* Sc4GeO8(100) surface (space group C2/m, #12), 10.1 Å thick: HSEsol (remark: doubtful: it includes the strain energy of another functional's geometry) surface energy σ 1.16 J m-2
* Cs2PbCl6 (space group P-3m1), (10-10) surface, 18.9 Å film: r2SCAN+D3(BJ) electron affinity 4.78 eV
* Ga7P2As3Sb2 (space group R3m): PBEsol Voigt–Reuss–Hill shear modulus 38.08 GPa, E_VRH 95.69 GPa, elastic constant C11 120.1 GPa, elastic constant C12 42.30 GPa, elastic constant C13 32.25 GPa
* NaO(11-20) surface (space group P63/mmc, #194), 3.7 Å thick: r²SCAN E_vac − E_VBM 2.52 eV
* A15 Ta3Au, substitutional Fe on the Au site, on 1 of 8 sublattice sites: MACE-MPA-0 (machine-learned potential) substitution energy 0.30 eV
* Cr4Fe5(110) surface (space group I4/mmm, #139), 11.8 Å thick: PBEsol surface energy σ 3.38 J m-2
* AgSn2Bi (space group Cmcm), (001) surface, 8.5 Å film: r²SCAN DOS within ~0.2 eV of E_F 0.470 states/eV per atom
* Ag2S(100) surface (space group P212121, #19), 8.8 Å thick: HSE06 electron affinity 3.79 eV; vs measured: Ag2S (P21/c): electron affinity = 3.66 eV
* Li2MgCoF6 (space group R3, #146): HSE06 K_0 78 GPa
* Ag7Cu3 (space group P4/mmm, #123): MACE-MPA-0 (machine-learned potential) lowest ω_opt(Γ) (< 0 if imaginary) 36.27 cm^-1
* VPd5As (space group P4/mmm, #123), neutral Pd-site vacancy (12-fold site), 28-atom supercell: r²SCAN mean outward NN displacement Δr around the defect -0.045 Å, maximum atomic displacement in the host lattice 0.065 Å
* Al4TiO8 (space group C2/m, #12), substitutional Ge on the Al site (4-fold site), on 1 of 12 sublattice sites: r2SCAN+rVV10 net spin magnetization integrated over the cell 1 Bohr magnetons, largest on-site spin moment 0.387 Bohr magnetons